an antiparallel bilayer of SnS2 in AbC CbA stacking, at -2% biaxial strain, sites lettered from the bottom, anions in capitals
functional: r²SCAN+rVV10
remark: not checked against measurements
energy relative to AbC AcB stacking: 67.51 meV per unit cell
interlayer spacing between the facing atomic planes: 3.757 Å

an antiparallel bilayer of ZrSe2 in AbC CbA stacking, at +4% biaxial strain, sites lettered from the bottom, anions in capitals
functional: LDA
remark: not checked against measurements
energy relative to AbC AcB stacking: 54.90 meV per unit cell
interlayer spacing between the facing atomic planes: 3.446 Å

an antiparallel bilayer of SnSe2 in AbC CbA stacking, at +2% biaxial strain, sites lettered from the bottom, anions in capitals
functional: optB86b-vdW
remark: not checked against measurements; sensitive to the choice of valence shells
energy relative to AbC AcB stacking: 124.96 meV per unit cell
interlayer spacing between the facing atomic planes: 3.814 Å

2L PtS2 (antiparallel, AbC CbA), in-plane lattice strained +4% along both axes, site letters run upward, cations lowercase and anions uppercase
functional: optB86b-vdW
remark: not checked against measurements; sensitive to the choice of valence shells
energy relative to AbC AcB stacking: 133.90 meV per unit cell
interlayer spacing between the facing atomic planes: 3.623 Å